formula & space group & system & functional & electron affinity [eV] \\
\hline
ordered Cd$_{0.4}$Hg$_{0.6}$Se$_{0.4}$Te$_{0.6}$(100) surface & Imm2 & 6.8 Å thick film & PBEsol & 4.22 \\